formula & case & method & remark & A$_{iso}$(⁶⁹Ga) [MHz] & anisotropic part (A∥ − a$_{iso}$)/2 of the ⁶⁹Ga hyperfine interaction [MHz] \\
\hline
β-Ga$_{2}$O$_{3}$ & Be$_{Ga}$–Li$_{Ga}$ pair, charge -2, spin 1/2, on the Ga site with 4 O at a mean 1.84 Å and the Ga site with 6 O at a mean 2.00 Å, about C1 symmetry, nucleus: Ga with 4 O at 1.81 to 1.86 Å, 3.37 Å from the atom with the most spin & DD-PBE0 on HSE06 geometries & the isotropic part lacks core polarization & -6.33 & 0.45 \\
GaN & Al$_{Ga}$–Mn$_{Ga}$ pair, charge 0, spin 2, about Cs symmetry, nucleus: Ga with 4 N at 1.92 to 1.95 Å, 3.22 Å from the atom with the most spin, mean of 2 alike & PBEsol on HSE06 geometries & the isotropic part lacks core polarization & 18.8 & 1.10 \\
GaAs & O$_{As}$–Si$_{Ga}$ pair, charge +1, spin 1/2, about C1 symmetry, nucleus: Ga with 3 As at 2.45 to 2.48 Å, with the most spin & PBEsol on HSE06 geometries & this charge is never the stable one; the isotropic part lacks core polarization & 1240 & 59.9 \\